First-principles data

Compound  Space group  Case  Functional  Theoretical band-gap energy [eV]  expt.
MgBi2O4  C2/m  pressure: 4.5 GPa  GAM  1.86  -
LaH2Cl  R-3m  -  HSE06+D3(BJ)  3.18  -
GeC  P3m1  -  DFT (PBEsol)  0.00  -
SnS (tin(II) sulfide)  P2_1/m  -  MN15-L  0.51  SnS (phase not stated): band gap 1.11 eV (77 K, optical absorption)
BaSb  P-6m2  -  HSE06 hybrid DFT  0.57  -
Ag7In  Pmmm  at the lattice parameters of Ag7Al  HSE06 hybrid DFT  0.00  -
LaClAt2  R3m  +1% biaxial strain in the (0001) plane  DFT-LDA  1.88  -
In3AlN3P  P3m1  -  HSE06 hybrid DFT  0.00  -
NaScS2  P63/mmc  -  r2SCAN meta-GGA  2.04  -
AgCd2SbSe4  Cm  -  TASK  1.68  -
NiAg2Mn2O6  R3  pressure: 6 GPa  SCAN0  4.13  -
AlBN2  P3m1  -  DFT (PBEsol)  4.04  -